First-principles data

| Crystal | Space group | Theory | Computed band gap Eg [eV] | experimental value |
|---|---|---|---|---|
| LiAuF4 | C2/m | HSE06 | 4.4 | - |
| BiRhTe2 | P21/m | r2SCAN+rVV10 | 0.0 | - |
| triclinic Mg3Si2S7 | P1 | HSEsol | 4.2 | - |
| trigonal LiCuMgS2 | P-3m1 | r2SCANh | 2.8 | - |
| monoclinic arsenic trioxide | Cc | HSE06 | 5.1 | As2O3 (phase not stated): band gap = 4.0 eV |
| orthorhombic GdLuO3 | Pnma | HSE06 | 6.1 | - |
| Mg2MnH7 | Cmme | HSE06 | 3.8 | - |
| rutile palladium(II) fluoride | P4_2/mnm | HSE06 | 3.2 | - |
| orthorhombic Cr2TiAsO8 | Imm2 | r2SCAN | 0.2 | - |
| Sr2BeH6 | Fm-3m | r2SCANh | 2.9 | - |
| Np3Ir2Ga9 | Imm2 | r2SCAN | 0.0 | - |
| cubic GdNi2 | Fd-3m | PBE | 0.0 | - |